Computed values

| crystal | case | functional | remark | result |
|---|---|---|---|---|
| aqueous Si(OSiH3)2(OH)-OH + HF reaction (Si–O cleavage, SiO2 cluster model) | explicit solvation by 3 further H2O, 1 mol dm⁻³ etchant, by an associative mechanism | ωB97M-V/C-PCM//B3LYP-D4 | this method missed its lab check | ΔG(separated reactants → TS2) at 25 °C with 3 H transfers in TS2 57.6 kJ/mol; G(INT3, adduct) − G(separated reactants) at 25 °C 24.0 kJ/mol |
| AlHCl* → AlH* + Cl*, Al/Cu-terminated η2-CuAl(001), axes b < c < a | - | optB88-vdW//rev-vdW-DF2 | the same calculation in rev-vdW-DF2 missed its lab check; the saddle has no imaginary mode on a rigid slab | activation barrier relative to the adsorbed reactant 0.29 eV |
| germanium vacancy (V_Ge) in the vicinity of the Ge(001)-HfO2 interface | Ge region, 3.2 Å from its upper (001) boundary with HfO2 (interface no. 1), 4 Ge in the site's first coordination shell | HSE | one site in one model; one charge is only metastable; includes a wider rearrangement of the stack; an unsure charge correction; this method missed its lab check | Et − Ev (+3/+2), a-HfO2 1.83 eV; CTL (+3/+2) depth below the a-HfO2 CBM 3.72 eV; ε(+1/0) − E_VBM, Ge 0.98 eV; CTL (+1/0) depth below the Ge CBM -0.31 eV; Et − Ev (+1/0), a-HfO2 2.83 eV; CTL (+1/0) depth below the a-HfO2 CBM 2.73 eV |
| the reaction Mo(CH2CHCH2)Cp(CO)2* → Mo(CH2CHCH)Cp(CO)2* + H* on Mo(110) precovered with 11.4 O per nm² | 1.75 nm² cell | r2SCAN+rVV10//rev-vdW-DF2 | the same calculation in rev-vdW-DF2 missed its lab check on clean surfaces' barriers; the layer rearranges into a higher form than its reference, and a lower one may exist; the layer has a lower arrangement that the search missed | activation barrier relative to the adsorbed reactant 0.52 eV |